When a (110)-oriented surface of NbNi intermetallic (P4/mmm) (film thickness 5.7 Å) is calculated with DFT (r2SCAN), the near-Fermi-level density of states (DOS, window half-width ≈ 0.2 eV) is 0.961 states/eV per atom.
When Zr₄AuGaN₂ (zirconium gold gallium nitride) (P-6m2) is calculated with BEEF-vdW, the near-Fermi-level density of states (DOS, window half-width ≈ 0.2 eV) is 0.513 states/eV per atom.